Simulation summary

HfNiZn<sub>5</sub> [P4/mmm] | DFT (r2SCAN) | Hf-5d N(E<sub>F</sub>) per eV per Hf atom 0.97 | Ni-3d N(E<sub>F</sub>) per eV per Ni atom 0.38 | Zn-3d N(E<sub>F</sub>) per eV per Zn atom 0.009